DFT results

## TaPd6Cu5(010) slab (No. 65), 11.8 Å film
r²SCAN results
work function: 4.57 eV

## Nb2Rh5Pt5(100) slab (No. 12), 15.6 Å film
r²SCAN results
work function: 4.57 eV

## WMo, (111) slab, about 7 Å thick, with Ta for the outermost W
r²SCAN results
work function: 3.71 eV

## MgCu4P2, (001) slab, about 9 Å thick (on the ordered crystal's own axes), with Cd for the outermost Mg
HISS results
work function: 5.12 eV

## LaIn, (110) slab, about 14 Å thick
PBEsol results
work function: 3.20 eV

## AuSn5P4(110) slab (No. 139), 11.1 Å film
BEEF-vdW results
work function: 4.66 eV

## Ti4PtZn, (101) slab, about 9 Å thick
PBEsol results
work function: 3.29 eV

## La2AgCu, (110) film, about 8 Å thick, with Au for the outermost Ag
PBEsol results
work function: 2.97 eV

## TiNiZnIn(110) slab (No. 216), 4.4 Å film
MVS results
work function: 4.44 eV

## Ni2AgSn, (100) slab, about 9 Å thick ({0001} on the underlying hexagonal axes), with Bi for the outermost Sn
HSE12 results
work function: 4.36 eV

## BaAuIn2Si(100) slab (No. 107), 9.2 Å film
r2SCAN+SOC results
work function: 3.63 eV

## Ir5Rh (Amm2), (110) surface, 6.9 Å film
HSE06 results
work function: 5.17 eV

## YZn2Ge2 (Cmcm), (001) surface, 7.9 Å film
HISS results
work function: 4.01 eV

## Pd3AuBi6Sb2(0001) slab (No. 148), 4.0 Å film
MS-B86bl results
remark: doubtful: the cells may differ in a second way, such as a distortion that only some of them made, so their differences needn't come from the stated change
work function: 3.82 eV

## TaRu2In(110) slab (No. 123), 4.5 Å film
HSEsol results
remark: doubtful
work function: 4.65 eV

## LaPdGe2Si, (100) slab, about 11 Å thick (on the ordered crystal's own axes), with Y for the outermost La
HSE06 results
work function: 4.22 eV